With PBEsol, we obtain for AgCuO in Cmme (remark: doubtful: the gap is so narrow that the bands may be inverted) a mean electron effective mass of 0.73 m_e.
With r²SCAN, we obtain for Li2VNbO6 in Fm-3m (remark: doubtful) a mean electron effective mass of 0.44 m_e.
With PBE+D3(BJ), we obtain for W3MoS6Te2 in Pm (biaxially strained by +0.75% in the (001) plane) a mean electron effective mass of 0.63 m_e.
Calculations on GeSi2N4 in Cc (biaxially strained by -1% in the (001) plane) with GFN1-xTB (tight binding) yield a mean electron effective mass of 0.72 m_e.
Calculations on TiSn2S6 in P-3m1 (biaxially strained by -2.4% in the (0001) plane) with LDA (remark: doubtful: the gap is so narrow that the bands may be inverted) yield a mean electron effective mass of 0.70 m_e.
Calculations on La2YCu3O6 in C2/m with PBEsol (remark: doubtful) yield a mean electron effective mass of 0.73 m_e.
With PBEsol, we obtain for KH2PO3S in Cm a mean electron effective mass of 0.45 m_e.
With PBEsol, we obtain for Hf2ZrTiO8 in Pmm2 ((001) plane strained biaxially by +2%, remaining dimensions unchanged) a mean electron effective mass of 1.28 m_e.
With PBEsol, we obtain for SrAl2TiO6 in R32 a mean electron effective mass of 1.27 m_e.
With PBE, we obtain for RbTlO in P4/nmm (remark: doubtful) a mean electron effective mass of 0.67 m_e.
With r²SCAN, we obtain for MgCdZn2Si2O8 in C2 (-1% biaxial strain in the (010) plane) a mean electron effective mass of 0.37 m_e.
With rSCAN, we obtain for Al2InGaO6 in R3 a mean electron effective mass of 0.31 m_e.
With PBE, we obtain for MgBa2TeO6 in Fm-3m (keeping the MgPb2TeO6 lattice) a mean electron effective mass of 0.35 m_e.
With PBE+D3(BJ), we obtain for CaTiO2Cl2 in Pmm2 (remark: doubtful) a mean electron effective mass of 1.05 m_e.
With PBE+D3(BJ), we obtain for Zn10SSe8Te in Cm (biaxially strained by -1% in the (001) plane) a mean electron effective mass of 0.11 m_e.
With WC, we obtain for Pb2ZrTiO6 in Pmm2 (biaxially strained by -0.8% in the (001) plane) (remark: doubtful) a mean electron effective mass of 0.97 m_e.
With PBEsol, we obtain for SnGeSi2O8 in Imm2 (+1.5% [010] uniaxial strain) a mean electron effective mass of 0.30 m_e.
Calculations on Sr4PtO6 in R-3c with PBEsol (remark: doubtful) yield a mean electron effective mass of 2.23 m_e.
With LDA, we obtain for LaScAlBiO6 in Pm a mean electron effective mass of 1.01 m_e.
With PBE, we obtain for Sc2In3AlN6 in Fmmm (+0.75% [010]/[001] shear strain) a mean electron effective mass of 0.12 m_e.
With PBE+D4, we obtain for InGa2AlO6 in Cm (biaxially strained by +0.8% in the (001) plane) a mean electron effective mass of 0.23 m_e.
With PBE, we obtain for InGaO3 in R-3 (+1.12% shear strain between [1-100] and [11-20]) a mean electron effective mass of 0.17 m_e.
With PBEsol, we obtain for monoclinic ZrO2 a mean electron effective mass of 1.40 m_e.
Calculations on InPO3 in R3m with rev-vdW-DF2 yield a mean electron effective mass of 0.17 m_e.
Calculations on ordered Hf0.5Zr0.5O2 in Pmmn with PBE yield a mean electron effective mass of 0.95 m_e.
Calculations on GaAlNP in Cm (biaxially strained by -3% in the (010) plane) with PBEsol yield a mean electron effective mass of 0.18 m_e.
With PBE, we obtain for GaAlO3 in Cm (biaxially strained by -4.5% in the (001) plane) a mean electron effective mass of 0.32 m_e.
With GLLB-SC, we obtain for vacancy-ordered double perovskite Cs2SnCl6 a mean electron effective mass of 0.86 m_e.
Calculations on a 2D sheet of Sc2SeTe2 with PBEsol yield a mean electron effective mass of 0.50 m_e.
With LDA, we obtain for 4H-ZnS (biaxially strained by +0.75% in the (0001) plane) a mean electron effective mass of 0.16 m_e. Experimentally, unstrained ZnS (hexagonal (C6v)) has an electron mass of 0.28 m_e (single crystal).
With PBEsol, we obtain for Cd2SeSO8 in Amm2 a mean electron effective mass of 0.40 m_e.
Calculations on ZrSi3C4 in P3m1 with GFN1-xTB (tight binding) yield a mean electron effective mass of 1.46 m_e.